DFT results

r2SCAN+rVV10 gives RbSO2Br in Pmmn a computed VBM–CBM gap of 2.0 eV.